Simulation summary

Within CCSD(T)//ωB97X-D3(BJ), the gas-phase dissociative ionization e⁻ + Si2Br6 → SiBr3⁺ + SiBr3 + 2 e⁻ (parent molecule: hexabromodisilane) (remark: not checked against measurements) is found to have a 0 K thermochemical limit for the reaction of 10.79 eV.
The reaction O-H* + Si3H8 → O-SiH2(SiH3)* + SiH4 (first ligand exchange) on a-SiO2 (4.1 OH/nm²) (slab area 1.45 nm² per cell) was studied in r2SCAN+rVV10 (remark: one patch of a glass that a learned potential made), where its Hirshfeld charge Q_Hirsh (reacting H, TS) equals 0.10 e, its E_HOMO − E_vac of the slab after the reaction step with any gaseous product removed equals -7.65 eV, its E_LUMO of the reacted slab vs. vacuum (any gas-phase product removed) equals -2.03 eV and its μ_after − μ_before for the surface in this step (per cell, outward component, without any gaseous product) equals -0.08 e Å.
Within rev-vdW-DF2, the reaction HCOOH* → HCO* + OH* on Ru(0001) precovered with 2.9 tmm per nm² (1.02 nm² cell, tmm: trimethylenemethane) is found to have a C-O bond length in the transition state (breaking bond) of 2.04 Å, an abs(ν_imag) at the TS, rigid slab of 238 cm^-1, a net Bader charge of the adsorbate at the transition state of -0.85 e and an E_ZPE(TS) − E_ZPE(IS) of -0.06 eV.
gaseous ZnCl(acac) (name: (acetylacetonato)chlorozinc) was studied in binary-encounter-Bethe (BEB) theory on G0W0 levels//ωB97X-D3(BJ) (remark: not checked against measurements), where its total electron-impact ionization cross section at 70 eV equals 20.4 Å², its total electron-impact ionization cross section at 100 eV equals 20.4 Å², its total electron-impact ionization cross section at 200 eV equals 17.2 Å², its total electron-impact ionization cross section at 500 eV equals 10.7 Å² and its total electron-impact ionization cross section at 1000 eV equals 6.72 Å².
Pd on Mg's site in MgZnSe2 (space group P-4m2) (an ordered alloy) was studied in DFT-HSE06, where its shortest Pd–Se bond length, q = +1 equals 2.47 Å, its displacement of Pd from the lattice site in charge state +1 equals 0.01 Å, its shortest Pd–Se bond length, q = 0 equals 2.50 Å and its displacement of Pd from the lattice site in charge state 0 equals 0.07 Å.
H in an interstitial position in amorphous In-Ga-Sn-Zn oxide (In:Ga:Sn:Zn = 2:1:1:2) was studied in DFT-HSE06 (remark: a learned potential made the glass; the activation energy is too high, to judge by measurements on In-Ga-Zn oxides), where its spread (σ) between samples of the long-range migration energy barrier from the most stable site, charge +1 equals 0.19 eV.
Within LAK on r2SCAN geometries, an In atom (bonded to 6 O; to 7 O without the defect; 2.61 Å from the defect) at an O vacancy (charge 0; the missing O was bonded to 3 In and 1 Zn; nearest metals In at 1.9 Å, In at 2.2 Å, Zn at 2.5 Å, In at 2.6 Å and Ga at 3.2 Å) in amorphous mixed oxide of indium, gallium and zinc in the atomic proportions 4:1:1 (remark: such values missed their lab check, which had only other elements; a learned potential made the glass; the sign means little, as η is near 1) is found to have a QCC C_Q for In-115 of -216 MHz.
the reaction RhCp(CO)2* → Rh(CO)2* + (Cp)* on Rh(211) precovered with 7.9 NH per nm² (cell cross-section 1.78 nm^2) was studied in rev-vdW-DF2 (remark: this method missed its lab check on clean surfaces' barriers; the clean surface's value is doubtful), where its coverage-induced shift of the transition-state energy from its clean-surface value, both relative to the gas phase equals 2.55 eV.
Within DFT-PBEsol, the Lomer edge dislocation in cubic aluminum (Al) (space group Fm-3m, no. 225) (Burgers vector 1/2⟨110⟩, line along ⟨110⟩, glide plane (001), core structure: spread on (001), dipole array with cores 42 Å apart) (remark: not checked against measurements) is found to have a total dislocation energy per unit length, core plus elastic of 0.727 eV/Å and an excess volume per unit length of dislocation line of 7.5 Å³/Å.
A C atom (bonded to 3 F, and to Mo of the surface) of intact adsorbed CF3 on bare Mo(110) (coverage 0.89 per nm²) was studied in r2SCAN+rVV10, where its shortest C–F bond length equals 1.33 Å, its maximum bond distance r_max(C–F) equals 1.44 Å, its r(C_ads–Mo_surf) equals 2.22 Å and its z − z(top heavy atom of the adsorbate-free surface) equals 2.1 Å.
Hf0.5Zr0.5O2 + 6.25 at.% Mg + 6.25 at.% W (cation basis), orthorhombic Pbca, antipolar (zero stress, one Hf14Zr14Mg2W2O64 special quasirandom structure (SQS)) was studied in DFT (LDA) (remark: not checked against measurements), where its min(apc, bpc, cpc) equals 4.947 Å, its intermediate axis length of the pseudocubic unit cell equals 5.004 Å and its longest cell edge in the pseudocubic setting equals 5.172 Å.
interstitial H near the SiO2/Si(001) interface (in a-SiO2, 2.7 Å from interface 1, bonded to 1 O when q = +1 and to 1 Si when q = -1, EF − E_VBM(Si) = 0, H2 molecular reference) was studied in DFT-r2SCAN (remark: one site in one model; its depth differs with its charge; not checked against measurements), where its formation energy, charge state +1 equals 1.29 eV.
Fe_Hf in free-standing monolayer 1T-HfSe2 was studied in DFT-HSE06 (remark: the spin is unsure; a carrier spreads over the cell; such sites, shapes and spins missed their lab check), where its net spin magnetic moment (q = 0) equals 6 Bohr magnetons.
Mo incorporated on the Ge sublattice (Mo_Ge) in tetragonal germanium dioxide (spin-polarized, total moment 1 μB at charge state +1 and 2 μB at charge state 0) was studied in DFT-r2SCAN (remark: such values missed their lab check), where its reorganization energy in charge state +1, from the optimized geometry of charge state 0 equals 0.77 eV, its S (q = +1, from the q = 0 geometry) equals 9.5, its effective phonon energy at charge +1, +1/0 configuration coordinate equals 76 meV, its reorganization energy in charge state 0, from the optimized geometry of charge state +1 equals 0.78 eV, its S (q = 0, from the q = +1 geometry) equals 9.6 and its effective phonon energy at charge 0, +1/0 configuration coordinate equals 76 meV.
An O atom (bonded to 1 Ga and 2 Zn at 1.82 to 2.00 Å) in amorphous mixed oxide of indium, gallium and zinc in the atomic proportions 2:1:2 (sample 5, generated by quenching, no defect introduced) was studied in LAK on r2SCAN geometries (remark: such values missed their lab check; a learned potential made the glass), where its electric quadrupole coupling constant C_Q of the O-17 nucleus equals -1.98 MHz.
Within r2SCAN+rVV10 on rescaled rev-vdW-DF2 geometries, zinc incorporated at one Si lattice site 5.6 Å beneath the ZrSi2(021) surface (Si-terminated) (axes labelled so that c < a < b) (remark: the same calculation in rev-vdW-DF2 missed its lab check on pure metals) is found to have a reaction energy ΔE for host + Zn(s) → Zn-substituted host + Si(s) of 0.68 eV.
cubic aluminum arsenide (AlAs) (space group F-43m, no. 216) (under uniaxial strain perpendicular to (100), in-plane lattice parameters fixed) was studied in DFT-r2SCAN, where its stored elastic energy at 1.2% elongation equals 1.2 meV atom⁻¹, its stored elastic energy at 3% elongation equals 7.5 meV atom⁻¹, its stored elastic energy at 6% elongation equals 29.2 meV atom⁻¹, its stored elastic energy at 9% elongation equals 64.2 meV atom⁻¹, its stored elastic energy at 12% elongation equals 111.8 meV atom⁻¹ and its stored elastic energy at 15% elongation equals 170.7 meV atom⁻¹.
Ru on Ga's site in GaAlSb2 (space group P-4m2) (an ordered alloy) was studied in DFT-HSE06 (remark: spin-orbit coupling matters here, and is left out; less sure for a partly filled d or f shell), where its ε(+/0) − Ev equals 0.40 eV, its Ec − ε(+/0) equals 0.69 eV, its ε(0/-) − Ev equals 0.73 eV and its Ec − ε(0/-) equals 0.36 eV.
Within LAK on r2SCAN geometries, an O atom (bonded to 1 Ga and 2 Zn; 3.54 Å from the defect) at interstitial H (charge +1; as a hydroxyl; nearest metals Zn at 2.3 Å, In at 2.4 Å, In at 2.6 Å, In at 2.7 Å and In at 3.5 Å) in amorphous mixed oxide of indium, gallium and zinc in the atomic proportions 3:2:1 (remark: such values missed their lab check; a learned potential made the glass) is found to have an electric quadrupole coupling constant C_Q of the O-17 nucleus of -4.30 MHz.
Within DFT-r2SCAN, the Be-Si pair (Be_Ga–Si_Ga) in wurtzite gallium nitride (space group P6_3mc, no. 186) (charge state 0, Cs symmetry) is found to have an average distance between the defect Si atom and 4 neighboring N atoms of 1.783 Å, an average distance between the defect Be atom and 3 neighboring N atoms of 1.791 Å and a net μ_spin of 0 Bohr magnetons.
[AsO2(C6H4O2)]³⁻(aq) (trigonal pyramidal, singlet, ligand bound by 1 phenolic O; ligand, in any protonation state: catecholate) was studied in B3LYP-D4/C-PCM with 12 explicit outer waters, where its average of the As–O(Ar) bond lengths equals 1.955 Å, its mean As–oxo bond distance equals 1.750 Å, its total number of HBs donated to the outer solvating waters equals 0.00 and its number of H-bonds accepted from outer-shell waters equals 10.
TaHBr4 + SiH4 → TaH2Br3 + SiH3Br (gas-phase ligand exchange) was studied in r2SCAN-D4//ωB97X-D3(BJ) (remark: not checked against measurements), where its 298 K activation enthalpy for the singlet channel measured from the separated-reactant asymptote equals 84.5 kJ mol⁻¹.
Within rev-vdW-DF2, SiH3CH3 adsorbed on the F-precovered Si-terminated C54-TiSi2(111) surface (15.4 F/nm²) (cell cross-section 1.36 nm^2) (remark: this method missed its lab check on clean surfaces; the surface itself rearranges; the layer rearranges into a lower form than its reference; the layer has a lower arrangement that the search missed; may include a further rebuilding of the surface) is found to have a chemisorption or physisorption energy (negative if bound) of -0.26 eV.
the reactant complex of the gas-phase oxygen transfer Rh(MeCp) + N2O → RhO(MeCp) + N2 (S = 1) was studied in ωB97X-D3(BJ), where its relative entropy at 298 K and 1 bar (vs. separated reactants) equals -134.0 J/(mol K), its Rh–N bond length (additional bond between the reactants) equals 2.05 Å, its Mayer bond order for the additional inter-reactant Rh-N bond equals 0.26, its Hirshfeld fragment charge (first reactant) equals -0.02 e and its summed atomic spin populations Σρ_spin of the reactant 1 fragment equals 1.88.